DFT results

clean NiSi(010) (Pnma setting, b the shortest axis), surface Ni atom (bonded to 6 Si, and to W of the adsorbate; 1.3 Å below the adsorbate-free surface's top heavy atom) beside intact adsorbed WCl5, 0.89 nm⁻² coverage by r2SCAN+rVV10 (remark: the thin slab distorts; the surface is metastable, as it has a lower form; at best metastable, as a reacted form is lower) -> shortest bond length Ni-Si 2.30 Å, longest bond length Ni-Si 2.53 Å, bond length Ni-W (to the adsorbate) 3.20 Å